PbBrCl, sheet; PET-OMat-S (machine-learned potential) (remark: doubtful: the cell and its end members may not have kept one structure); alloy formation energy referenced to the corresponding PbBr<sub>2</sub> and PbCl<sub>2</sub> sheets 0.203 meV per atom